When B diffusing interstitially in WC [P-6m2] (pathway passes through substitutional B on the C site, with the C atom kicked out) is calculated with RPBE on rescaled r²SCAN geometries (remark: not checked against measurements; a lower path may have been missed), the diffusion barrier in the (001) plane without zero-point correction is 4.16 eV and the E_m in the (001) plane (incl. r2SCAN ZPE) is 4.12 eV.

We ran r²SCAN on I diffusing interstitially in Al3Ti [I4/mmm] (in its equilibrium configuration I kicks out a host Al atom and occupies its site) (remark: not checked against measurements; the lowest interstitial has a host atom off its site, which may take a high barrier to reach; a lower, broken-up form of the interstitial isn't counted; the small cell strains the saddle, raising its energy; a lower path may have been missed; reaching this path from the most stable site may cost more) and found that its diffusion barrier in the (001) plane without zero-point correction is 2.32 eV and its zero-point-corrected activation energy for migration in the (001) plane is 2.32 eV.